{"compound": "rhombohedral Zn₄Mg₃S₂Se₅", "space_group": "R3m", "system": "+2.25% shear strain between [1-100] and [0001]", "method": "GGA-PBE", "hole mass (harmonic mean over directions) [m_e]": 0.393, "energy relative to the unstrained cell [meV/atom]": 0.713, "shear stress [GPa]": 0.429}
{"compound": "trigonal Al₄Se₃S", "space_group": "P3m1", "method": "r²SCAN+D4", "hole mass (harmonic mean over directions) [m_e]": 0.571}
{"compound": "rhombohedral Al₂Mg₃O₆", "space_group": "R3m", "system": "+0.8% biaxial strain in the (0001) plane", "method": "GGA-PBEsol", "remark": "doubtful", "hole mass (harmonic mean over directions) [m_e]": 2.441}
{"compound": "tetragonal CaTa₂O₆ (calcium metatantalate)", "space_group": "P4₂/mnm", "method": "r²SCAN", "hole mass (harmonic mean over directions) [m_e]": 2.460}
{"compound": "orthorhombic Zr₃HfO₈", "space_group": "Pmm2", "method": "GGA-PBEsol", "remark": "doubtful", "hole mass (harmonic mean over directions) [m_e]": 1.719}
{"compound": "orthorhombic AgNa₃S₂", "space_group": "Ibam", "system": "+0.5% biaxial strain in the (001) plane", "method": "RPBE", "remark": "doubtful", "hole mass (harmonic mean over directions) [m_e]": 1.481}
{"compound": "rhombohedral Zn₃Mg₂O₅", "space_group": "R3m", "system": "-3% uniaxial strain along [0001], other dimensions held", "method": "mBJ", "hole mass (harmonic mean over directions) [m_e]": 1.408}
{"compound": "rhombohedral AlGaP₂", "space_group": "R3m", "system": "-1.5% uniaxial strain along [1-100]", "method": "GLLB-SC", "hole mass (harmonic mean over directions) [m_e]": 0.312}
{"compound": "monoclinic Ba₂Sb₂O₅", "space_group": "P2₁/c", "system": "-1% biaxial strain in the (001) plane", "method": "r²SCAN", "remark": "doubtful", "hole mass (harmonic mean over directions) [m_e]": 1.198}
{"compound": "ReVS₄", "system": "freestanding sheet, +2% biaxial strain in its plane", "method": "GLLB-SC", "hole mass (harmonic mean over directions) [m_e]": 1.860}
{"compound": "triclinic ScAgSTe", "space_group": "P1", "method": "GGA-PBE", "remark": "doubtful", "hole mass (harmonic mean over directions) [m_e]": 1.230}
{"compound": "tetragonal Ti₂PbSrO₆", "space_group": "P4/mmm", "system": "+2% biaxial strain in the (001) plane, other dimensions held", "method": "r²SCAN+rVV10", "remark": "doubtful", "hole mass (harmonic mean over directions) [m_e]": 1.508}
{"compound": "orthorhombic lead(II) fluoride", "system": "+1% biaxial strain in the (010) plane", "method": "r²SCAN", "remark": "doubtful", "hole mass (harmonic mean over directions) [m_e]": 1.672}
{"compound": "hexagonal TiSiO₄ (titanium orthosilicate)", "space_group": "P6̄m2", "system": "+3% uniaxial strain along [1-100]", "method": "r²SCAN", "remark": "doubtful", "hole mass (harmonic mean over directions) [m_e]": 1.750}
{"compound": "RbNbCl6", "system": "sheet", "method": "r²SCAN", "hole mass (harmonic mean over directions) [m_e]": 1.445}
{"compound": "rhombohedral Al₂O₃ (aluminum oxide)", "space_group": "R3̄", "system": "+2% uniaxial strain along [0001], other dimensions held", "method": "r²SCAN", "hole mass (harmonic mean over directions) [m_e]": 2.114}
{"compound": "tetragonal ScNbO₄ (scandium niobate)", "space_group": "P4̄m2", "method": "GGA-PBE", "hole mass (harmonic mean over directions) [m_e]": 1.431}
{"compound": "MgZn3O4", "space_group": "P3m1", "method": "GGA-PBEsol", "hole mass (harmonic mean over directions) [m_e]": 0.678}
{"compound": "rhombohedral LaNaTe₂", "space_group": "R3̄m", "method": "LDA", "hole mass (harmonic mean over directions) [m_e]": 0.670}
{"compound": "tetragonal Sc₂LuLaO₆", "space_group": "I4̄2m", "method": "GGA-PBEsol", "remark": "doubtful", "hole mass (harmonic mean over directions) [m_e]": 1.019}
{"compound": "InGaAl4P6", "space_group": "C222", "system": "-1.5% uniaxial strain along [010]", "method": "GGA-PBEsol", "hole mass (harmonic mean over directions) [m_e]": 0.301, "energy relative to the unstrained cell [meV/atom]": 1.143, "uniaxial stress, positive in tension [GPa]": -1.115}
{"compound": "monoclinic GeZr₂O₆", "space_group": "C2", "method": "GGA-PBEsol", "remark": "doubtful", "hole mass (harmonic mean over directions) [m_e]": 4.754}
{"compound": "hexagonal boron nitride", "method": "LDA", "remark": "doubtful", "hole mass (harmonic mean over directions) [m_e]": 0.899}
{"compound": "tetragonal NaLaTi₂O₆ (sodium lanthanum titanate)", "space_group": "P4/mmm", "method": "GGA-PBEsol", "remark": "doubtful", "hole mass (harmonic mean over directions) [m_e]": 1.411}
{"compound": "monoclinic Na₂H₃CO₄F", "space_group": "P2₁/m", "system": "+1% biaxial strain in the (010) plane", "method": "PBE+D3(BJ)", "remark": "doubtful", "hole mass (harmonic mean over directions) [m_e]": 5.989}
{"compound": "β-Si3N4", "space_group": "P63/m", "system": "-2% uniaxial strain along [1-100]", "method": "GFN1-xTB (tight binding)", "hole mass (harmonic mean over directions) [m_e]": 1.640, "energy relative to the unstrained cell [meV/atom]": 3.239, "uniaxial stress, positive in tension [GPa]": -4.514}
{"compound": "rhombohedral Hf₂ZnMgO₆", "space_group": "R3", "method": "PW91", "remark": "doubtful", "hole mass (harmonic mean over directions) [m_e]": 2.254}
{"compound": "rhombohedral InBN₂", "space_group": "R3m", "system": "at 5 GPa", "method": "GGA-PBEsol", "hole mass (harmonic mean over directions) [m_e]": 0.363}
{"compound": "monoclinic SnK₂GeCl₆", "space_group": "Pm", "method": "r²SCAN", "remark": "doubtful", "hole mass (harmonic mean over directions) [m_e]": 1.034}
{"compound": "tetragonal Sn₂CaSrO₆", "space_group": "P4/mmm", "method": "GGA-PBEsol", "remark": "doubtful", "hole mass (harmonic mean over directions) [m_e]": 0.985}
{"compound": "monoclinic Mo₄SSe₇", "space_group": "Pm", "method": "PBE+D3(BJ)", "hole mass (harmonic mean over directions) [m_e]": 0.907}
{"compound": "tetragonal ZnCs₃Cl₅", "space_group": "I4/mcm", "method": "GGA-PBE", "remark": "doubtful", "hole mass (harmonic mean over directions) [m_e]": 2.900}